Calculated properties

At the DFT (r2SCAN) level, Y₃Mg₃IrCuZn (P6̄) shows a hyperbolic bandwidth of 0.00 eV and a mean ε2 over 800–2500 nm (interband only, no Drude term) of 39.

According to DFT (r2SCAN), Y₃Rh (Pnma) has an Y 4d partial density of states at the Fermi level per eV per Y atom of 0.95 and a Rh 4d partial density of states at the Fermi level per eV per Rh atom of 0.24.

According to r2SCAN+U shifted to the HSE06 gap, AgNiScF₆ (P3̄1c) has a refractive index perpendicular to the c axis at 589 nm of 1.55 and a n_c(589 nm) of 1.53.

At the DFT (r2SCAN) level, Ce2PuS6 (Immm) shows a cell volume per atom of 23.2 Å^3/atom.

According to r2SCAN+rVV10, tribarium diantimonide (R3̄c) has a magnitude of e²qQ/h at the Sb site of 25.3 MHz and a highest Sb NQR frequency of 7.58 MHz.

According to DFT (r2SCAN), MgZr2In (I4/mmm) has an unscreened plasma energy of the conduction electrons of 3.25 eV, an energy of the lowest-lying plasmon of 14.17 eV, a solar absorptance at zero transmittance of 45 %, a T_vis of a 10 nm film of 27 % and a mean ε2 over 800–2500 nm (interband only, no Drude term) of 33.

At the r2SCAN+rVV10 level, Ba2SnBi2 (Cmc21) shows a minimum Sn–Bi interatomic distance of 2.93 Å and a minimum Ba–Bi interatomic distance of 3.51 Å.

At the DFT (r2SCAN) level, ZrAl₇ (Fm3̄m) shows a Drude plasma frequency of 6.58 eV, a v_F,rms of 7.82 ×10⁵ m/s and a ρ_0λ product of 9.77 ×10⁻¹⁶ Ω m².

According to r2SCAN+rVV10, Ba₂Br₃Cl (P4̄m2) has an average Bader volume of Ba of 27.4 Å³, an average Bader volume of Br of 39.3 Å³ and an average Bader volume of Cl of 34.9 Å³.

According to DFT (r2SCAN), CaLaIn4 (F-43m) has an EFG V_zz (Ca) of 0.00 ×10²¹ V/m², an EFG V_zz (La) of 0.00 ×10²¹ V/m², an EFG V_zz (In) of 7.46 ×10²¹ V/m², an In quadrupolar asymmetry parameter η_Q of 0.00, a magnitude of e²qQ/h at the In site of 139 MHz and a highest In NQR frequency of 23.2 MHz.

At the r2SCAN+rVV10 level, NaIrH₂Cl₈ (C2/m) shows an atomization energy per atom with SOC of 2.77 eV atom⁻¹.

At the HSE06 + SOC level, Cu2ZnSnTe2Se2 (C2) shows a m_e* of 0.12 mₑ.

According to DFT (r2SCAN), FeIr₆Ga₅ (Immm) has a total magnetic moment per atom of 0.37 μ_B/atom.

At the r2SCAN+rVV10 level, KAuCl4 (P21/c) shows a valence-band hole effective mass at an angle of 2° to c of 2.1 mₑ, a m*_h,b of 5.6 mₑ and an effective hole mass along a direction tilted 2° from the normal to the b–c plane of 21 mₑ.

According to DFT (r2SCAN), TiV3W4 (Pmmm) has a mean ε2 over 800–2500 nm (interband only, no Drude term) of 30.

According to DFT (r2SCAN), NbPd₆Sb (P4/mmm) has a cell volume per atom of 15.8 Å^3/atom.

At the r2SCAN+U level, LaBi₄Fe₅O₁₅ (P1) shows a mean net atomic charge of La from Bader analysis of 2.18 e, a mean net atomic charge of Bi from Bader analysis of 1.95 e, a mean net atomic charge of Fe from Bader analysis of 1.89 e and a mean net atomic charge of O from Bader analysis of -1.29 e.

At the r2SCAN+rVV10 level, CuC2O4·3H2O (Pcca) shows a total magnetic moment per atom of 0.00 μ_B/atom.

According to DFT (r2SCAN), Ni₂FeGe (P4/mmm) has an EFG V_zz (Ni) of -3.36 ×10²¹ V/m², a Ni quadrupolar asymmetry parameter η_Q of 0.21, a magnitude of e²qQ/h at the Ni site of 13.2 MHz, a highest Ni NQR frequency of 6.63 MHz, an EFG V_zz (Fe) of 1.39 ×10²¹ V/m² and a Fe quadrupolar asymmetry parameter η_Q of 0.00.

According to r2SCAN+U, CrTi(PO₄)₃ (P1) has a total magnetic moment per atom of 0.06 μ_B/atom.

At the DFT (r2SCAN) level, LaBiO₃ (P2₁/c) shows an energy offset between the first and second valence bands of 0.00 eV.

At the hybrid DFT (HSE06) level, Rb₃Tm₃NpS₈ (R3̄m) (remark: 4f levels left out) shows a theoretical direct band gap of 2.98 eV.

According to r2SCAN+rVV10, K₄ICl₃ (Cmmm) has an occupation n_3p per K atom of 6.0, an occupied K 3p band center relative to the valence band maximum of -12.01 eV, an occupation n_5p per I atom of 5.7, an occupied I 5p band center relative to the valence band maximum of -0.55 eV, an occupation n_3p per Cl atom of 5.8 and an occupied Cl 3p band center relative to the valence band maximum of -1.46 eV.

At the DFT (r2SCAN) level, Y₂Co₁₅Ni₂ (R3̄m) shows an average Bader volume of Y of 14.0 Å³, an average Bader volume of Co of 12.5 Å³ and an average Bader volume of Ni of 11.9 Å³.

At the DFT (r2SCAN) level, LaRh₂Al₂ (P4/nmm) shows a cell volume per atom of 18.9 Å^3/atom.

According to DFT (r2SCAN), Zr₂PdCu₂ (P4/mbm) has a maximum ρλ over the transport axes of 18.3 ×10⁻¹⁶ Ω m².

According to DFT (r2SCAN), Sr3Ag4In4 (Immm) has a cell volume per atom of 26.4 Å^3/atom.

At the DFT (r2SCAN) level, Ti₆Sn₂O (P3̄m1) shows a minimum Ti–O interatomic distance of 2.10 Å and a minimum Ti–Sn interatomic distance of 2.93 Å.

According to DFT (r2SCAN), ZrPt₃Zn₂ (P3̄m1) has a Zr 4d partial density of states at the Fermi level per eV per Zr atom of 0.61, a Pt 5d partial density of states at the Fermi level per eV per Pt atom of 0.20 and a Zn 3d partial density of states at the Fermi level per eV per Zn atom of 0.008.

According to r2SCAN+rVV10, CaY₃Sb₄ (P2/c) has an average Bader volume of Ca of 14.6 Å³, an average Bader volume of Y of 17.0 Å³ and an average Bader volume of Sb of 43.9 Å³.

According to r2SCAN+rVV10, C₇H₆HgI₂N₂ (P2₁/c) has a m_e* of 0.95 mₑ.

At the DFT (r2SCAN) level, Sc₃MnGa₃Si₂ (P6̄2m) shows a maximum spin moment within an atomic sphere of 3.11 μB.